Computed values

With DFT (r2SCAN), we obtain for CuPd (space group Pm-3m) (in shear on (110) along [1-11], other stresses relaxed) (remark: past the first instability in r2SCAN) a shortest Cu–Cu bond length at peak stress among bonds present in the unstrained crystal of 2.84 Å, a longest Cu–Cu bond length at peak stress (bonds as defined in the unstrained crystal) of 3.23 Å, a shortest Pd–Pd bond length at peak stress among bonds present in the unstrained crystal of 2.84 Å, a longest Pd–Pd bond length at peak stress (bonds as defined in the unstrained crystal) of 3.23 Å, a min. Cu-Pd distance at max. stress (neighbors defined at zero strain) of 2.58 Å and a maximum Cu–Pd bond length at peak stress (bonds as defined in the unstrained crystal) of 2.60 Å.